ordered Mg₀.₅Zn₀.₅Se (P-4m2, tetragonal), Ru_Mg, an ordered alloy; r²SCAN+rVV10 (remark: the spin is unsure); number of unpaired electrons per defect of charge +2: 0.0; number of unpaired electrons per defect of charge +1: 1; number of unpaired electrons per defect of charge 0: 4; number of unpaired electrons per defect of charge -1: 3; m_loc(Ru), q = +1, PAW-sphere projection: 0.77 Bohr magnetons; m_loc(Ru), q = 0, PAW-sphere projection: 2.93 Bohr magnetons
ordered In₀.₂₅Al₀.₇₅As (P-43m, cubic), Tiᵢ, an ordered alloy; r²SCAN (remark: the spin is unsure; a lower state may be missing); number of unpaired electrons per defect of charge +4: 0.0; number of unpaired electrons per defect of charge +3: 1; number of unpaired electrons per defect of charge +2: 2; number of unpaired electrons per defect of charge +1: 3; m_loc(Ti), q = +3, PAW-sphere projection: 0.77 Bohr magnetons; m_loc(Ti), q = +2, PAW-sphere projection: 1.47 Bohr magnetons